Within HSE06 hybrid DFT, a vacancy on the Sn sublattice (V_Sn) in rutile SnO2 (charge -3, spin 1/2, about C1 symmetry, nucleus: Sn with 6 O at 2.01 to 2.08 Å, 2.06 Å from the atom with the most spin) (remark: the isotropic part lacks core polarization) is found to have an isotropic component of the tin-119 hyperfine tensor of 242 MHz and an anisotropic ¹¹⁹Sn hyperfine coupling constant b (A∥ = a + 2b) of 5.32 MHz.